Calculated properties

formula, case, theory, remark, "Fermi level, counted upwards from the conduction band minimum, at which the ion takes two electrons and parts into a neutral O vacancy and a distant ion (charge +1) [eV]"
F on O's site in amorphous In-Ga-Zn oxide (In:Ga:Zn = 1:1:4), "at an O site originally bonded to Zn at 1.87 Å, Zn at 1.92 Å, Zn at 1.93 Å, In at 2.24 Å", DD-PBE0, a learned potential made the glass; not checked against measurements; one site in one model, -0.24
one Cl atom replacing one O atom in a-InGaZnO4 cooled at a rate of 3 K ps⁻¹, O site with Zn–O bonds of 2.02 and 2.10 Å and In–O bonds of 2.07 and 2.12 Å before substitution, HISS, a learned potential made the glass; not checked against measurements; one site in one model; includes a lasting rearrangement of the glass, 0.14
fluorine substituting for oxygen in amorphous indium zinc oxide with In:Zn = 5:1, "O site, d(O–In) = 2.08, 2.13, 2.17, 2.27 Å in the pristine structure", HSE06 (relaxed in HSE06), a learned potential made the glass; not checked against measurements; one site in one model; includes a lasting rearrangement of the glass, 0.92
fluorine-on-oxygen substitutional defect in amorphous indium-gallium-zinc oxide (In:Ga:Zn molar ratio of 1:3:6), "where the host O had one 1.83 Å bond to Ga and three bonds to Zn of 1.94, 1.94 and 2.40 Å", HSE06 (relaxed in HSE06), a learned potential made the glass; not checked against measurements; one site in one model, 0.34